Calculated properties

Formula & Symmetry & Case & Method & Remark & Highest zone-center phonon frequency [cm-1] & observed \\
\hline
HfSiC2 & #186 & +1.5% biaxial strain parallel to (10-10), zero out-of-plane strain & DFT-r2SCAN & without LO-TO splitting & 827 & - \\
GaAlSb2 & #160 & - & DFT-PBE & without LO-TO splitting & 307 & - \\
AuHg & #194 & - & DFT-PBE & without LO-TO splitting & 157 & - \\
LaB6 & #221 & - & DFT-PBE & without LO-TO splitting & 1259 & highest zone-centre phonon = 1258 cm⁻¹ (single crystal, A1g mode, highest of the Raman-active modes, Raman scattering) \\